RPBE ΔSCF on r²SCAN+rVV10 geometries run on clean (111) surface of rhodium, surface Rh atom (bonded to 9 Rh, and to F of the adsorbate; level with the adsorbate-free surface's top heavy atom; one of 5 alike) beside the adsorbed product of the step WF6 → WF5* + F*, areal coverage of 1.01 per square nanometer (remark: its lab check passed, but had no case like this; the product may have lower forms) finished: core-level Rh 3d5/2 binding energy (from the Fermi level, calibrated to one measured line) = 306.84 eV, core-level Rh 3d5/2 binding-energy shift (relative to the substrate's own line) = -0.38 eV